First-principles data

[MACE-MPA-0 (machine-learned potential)] YNi2Zn4 (space group P4_2/mnm) (remark: without LO-TO splitting): top zone-centre optical mode = 227 cm^-1